{"compound": "wurtzite GaN", "space_group": "P63mc", "method": "DFT-r2SCAN", "lattice constant a [Å]": 3.189, "lattice constant c [Å]": 5.195, "density [g/cm³]": 6.078, "mean distance to the nearest neighbour [Å]": 1.950, "mean distance from N to its 4 nearest neighbours [Å]": 1.951, "experimental value": "a = 3.189, c = 5.185 Å (300 K), density 6.095 g/cm³ (wurtzite, 300 K)"}
{"compound": "La₂Pd₄GeAs₃", "space_group": "C222", "system": "Si substituting for As (5-fold site), 1 in every 9 substituted", "method": "DFT-r2SCAN", "lattice constant a [Å]": 6.208, "lattice constant b [Å]": 6.225, "lattice constant c [Å]": 10.11, "mean distance from the doped site to its 5 nearest neighbours [Å]": 2.421, "change in volume per atom [%]": -0.327}